DFT results

* bare Ru(0001), surface Ru atom (bonded to 9 Ru, and to S of the adsorbate; level with the adsorbate-free surface's top heavy atom; one of 2 alike) beside intact adsorbed HexSH, coverage 0.99 per nm²: r2SCAN on r2SCAN+rVV10 geometries (remark: at best metastable, as a reacted form is lower) Bader charge on Ru in the ground state 0.01 e, Bader charge of Ru with the core hole (hole charge included) -0.27 e